DFT (r2SCAN) run on baddeleyite-type HfO₂, Fᵢ-Hᵢ associate, spin magnetic moments of 1 and 0 μB in charge states +1 and 0, respectively (remark: such values missed their lab check) finished: effective vibrational quantum ħΩ at charge +1 along the generalized coordinate Q between charge states +1 and 0 = 27 meV, structural relaxation energy of the q = 0 state from the atomic positions of the q = +1 state = 1.51 eV, Huang–Rhys factor in charge state 0, starting from the geometry of charge state +1 = 42, effective vibrational quantum ħΩ at charge 0 along the generalized coordinate Q between charge states +1 and 0 = 32 meV, emission FWHM at 0 K for electron capture in charge state +1 = 0.60 eV